Computed values

Task: estimate the ωB97M-V/SMD//B3LYP-D4 result for the intermediate in the aqueous cleavage of the Ge-Ge bond of Ge(OH)F2-GeH3 (a cluster model of germanium) by HF (3 further explicit waters, etchant at 1 mol/L, associative path; at this point: adduct).
Answer: Wiberg bond index (WBI) for the Ge-Ge bond to the departing group 0.91, intrinsic atomic orbital (IAO) charge on the Ge center 1.44 e and IAO atomic charge on the departing Ge atom 0.29 e